compound & functional & formation energy per atom [eV atom⁻¹] \\
\hline
wakefieldite (CeVO$_4$) & PBE+D3 & -2.96 \\